ordered Ba₀.₅Ca₀.₅Ga₂O₄ (Imm2) / DFT (r2SCAN) / magnetic moment 0.00 μ_B/atom
rhenium ditelluride (P-1) / r²SCAN+rVV10 / magnetic moment 0.00 μ_B/atom
Pr₄Si₃Zn (Pmm2) / DFT (r2SCAN) (remark: 4f moments left out; the magnetic order is undecided) / magnetic moment 0.20 μ_B/atom
LiCuInGaTe4 (I-4) / r²SCAN+rVV10 / magnetic moment 0.00 μ_B/atom
Au₅CaLi (I-4m2) / DFT (r2SCAN) / magnetic moment 0.00 μ_B/atom
CeRhSb (Pnma) / r²SCAN+rVV10 / magnetic moment 0.00 μ_B/atom
BaNdO₆SbSr (F-43m) / DFT (r2SCAN) (remark: 4f moments left out) / magnetic moment 0.00 μ_B/atom
Ba12CoRu3O28 (P1) / DFT (r2SCAN) / magnetic moment 0.11 μ_B/atom
Al₄Ga₂O₉ (C2/m) / DFT (PBEsol) / magnetic moment 0.00 μ_B/atom
Co11RhGa24 (I4/mmm) / DFT (r2SCAN) (remark: the magnetic order is undecided) / magnetic moment 0.05 μ_B/atom
wurtzite-derived orthorhombic zinc tin nitride (Pna2₁) / DFT (r2SCAN) / magnetic moment 0.00 μ_B/atom
elpasolite Cs2LiLaCl6 (Fm-3m) / r²SCAN+rVV10 / magnetic moment 0.00 μ_B/atom